First-principles data

compound  symmetry  case  theory  remark  distance between the Al-Al neighbours that the load stretches most (at 35% tensile strain) [Å]
aluminium  Fm-3m, cubic  relaxed [100] tensile loading at a fixed hydrostatic pressure of −2 GPa, stress and strain measured from equilibrium at that pressure  r2SCAN  past the first instability in r2SCAN  3.327